Q: What does DFT (r2SCAN) give for an interstitial hydrogen atom paired with a substitutional sulfur atom on the ruthenium site in ruthenium [P63/mmc] (supercell: 96 sites, separation: 2.42 Å, shared host neighbors: none, Ru neighbors of H: 5) (remark: not checked against measurements)?
A: The pair binding energy (positive when binding is favorable) is 0.255 eV.